Q: What does r²SCAN+rVV10 give for a shorted parallel-plate capacitor made of (0001)-oriented WZ Al0.67Sc0.33N and (111)-oriented, nitrogen-terminated TaN electrodes (8 cation planes thick, ordered alloy with zigzag chains of the rarer cation, rock-salt TaN strained to fit the film, abrupt single-domain model, at the interface that the polarization points toward) (remark: not checked against measurements; the electrode is strained by up to 5.4%; an electrode reconstructed)?
A: The distance from the film's outermost cations to the electrode's first plane is 1.98 Å, the buckling of the electrode's first plane is 0.08 Å, the Bader charge of the nearer half of the electrode is -4.09 e/nm², the mean Bader charge of the film's outermost N is -2.22 e and the greatest height of the film's N beyond its outermost cations is -0.48 Å.